Calculated properties

tetragonal AgHg2F6 [P42/mnm] by r2SCAN → Ag-projected spin moment magnitude from a calculation with spin-orbit coupling 0.53 μB
rhombohedral Na4MnSc3Te8 [R-3m] by r2SCAN+rVV10 → Mn-projected spin moment magnitude from a calculation with spin-orbit coupling 4.25 μB, spin contribution to the total magnetic moment with SOC 4.18 μB per formula unit
half-Heusler UPtSn by r2SCAN → U-projected spin moment magnitude from a calculation with spin-orbit coupling 1.86 μB
Co2RhIr [I-4m2] by r2SCAN → Co-projected spin moment magnitude from a calculation with spin-orbit coupling 1.96 μB, Rh-projected spin moment magnitude from a calculation with spin-orbit coupling 0.17 μB, Ir-projected spin moment magnitude from a calculation with spin-orbit coupling 0.37 μB, spin contribution to the total magnetic moment with SOC 4.20 μB per formula unit
cubic ZrFe4Sb [F-43m] by r2SCAN → Zr-projected spin moment magnitude from a calculation with spin-orbit coupling 0.74 μB, Fe-projected spin moment magnitude from a calculation with spin-orbit coupling 2.67 μB, spin contribution to the total magnetic moment with SOC 9.04 μB per formula unit
orthorhombic Cs2Np2S5 [Cmce] by r2SCAN+rVV10 → Np-projected spin moment magnitude from a calculation with spin-orbit coupling 2.79 μB, spin contribution to the total magnetic moment with SOC 5.74 μB per formula unit
monoclinic Sr2CrSbO6 [P21/c] by r2SCAN+U → Cr-projected spin moment magnitude from a calculation with spin-orbit coupling 2.43 μB
FePt5Ag2 [I4/mmm] by r2SCAN → Fe-projected spin moment magnitude from a calculation with spin-orbit coupling 3.52 μB, spin contribution to the total magnetic moment with SOC 4.94 μB per formula unit
cubic LiGdHgPb [F-43m] by r2SCAN → Gd-projected spin moment magnitude from a calculation with spin-orbit coupling 7.12 μB
monoclinic RbTl2NpCl8 [P2/m] by r2SCAN+rVV10 → Np-projected spin moment magnitude from a calculation with spin-orbit coupling 2.60 μB, spin contribution to the total magnetic moment with SOC 1.88 μB per formula unit
monoclinic Ca2SnRuO6 [P21/c] by r2SCAN → Ru-projected spin moment magnitude from a calculation with spin-orbit coupling 1.13 μB
K3FeTe2O9 [P-3m1] by r2SCAN+U → Fe-projected spin moment magnitude from a calculation with spin-orbit coupling 4.02 μB
orthorhombic Y6Co2Sn [Immm] by r2SCAN → Co-projected spin moment magnitude from a calculation with spin-orbit coupling 1.08 μB, spin contribution to the total magnetic moment with SOC 0.22 μB per formula unit
BaAgCmSe3 [Cmcm] by r2SCAN+rVV10 → magnitude of the Cm spin magnetic moment with spin-orbit coupling 6.58 μB
hexagonal Cm(OH)3 [P63/m] by r2SCAN → magnitude of the Cm spin magnetic moment with spin-orbit coupling 6.39 μB
monoclinic Y2In3UTe6 [C2/m] by r2SCAN+rVV10 → U-projected spin moment magnitude from a calculation with spin-orbit coupling 2.61 μB
Hf3CrNi12 [P4/mmm] by r2SCAN → Cr-projected spin moment magnitude from a calculation with spin-orbit coupling 2.66 μB, spin contribution to the total magnetic moment with SOC 2.56 μB per formula unit
hexagonal Li2TaVS4 [P-6m2] by r2SCAN → V-projected spin moment magnitude from a calculation with spin-orbit coupling 1.28 μB
TlPuO [P4/nmm] by r2SCAN → Pu-projected spin moment magnitude from a calculation with spin-orbit coupling 4.16 μB, spin contribution to the total magnetic moment with SOC 4.87 μB per formula unit
monoclinic Rb2TlPuCl6 [P21/c] by r2SCAN+U → Pu-projected spin moment magnitude from a calculation with spin-orbit coupling 4.55 μB, spin contribution to the total magnetic moment with SOC 4.85 μB per formula unit
trigonal LiTlInF6 [P312] by r2SCAN → Tl-projected spin moment magnitude from a calculation with spin-orbit coupling 0.23 μB
monoclinic MnCrNbTe4 [Cm] by r2SCAN → Mn-projected spin moment magnitude from a calculation with spin-orbit coupling 4.21 μB, Cr-projected spin moment magnitude from a calculation with spin-orbit coupling 3.13 μB, Nb-projected spin moment magnitude from a calculation with spin-orbit coupling 1.08 μB
tetragonal Y5Co2Te [I4/mcm] by r2SCAN → Co-projected spin moment magnitude from a calculation with spin-orbit coupling 1.27 μB
monoclinic Na2CaUTe4 [P2/m] by r2SCAN+rVV10 → U-projected spin moment magnitude from a calculation with spin-orbit coupling 2.05 μB, spin contribution to the total magnetic moment with SOC 1.93 μB per formula unit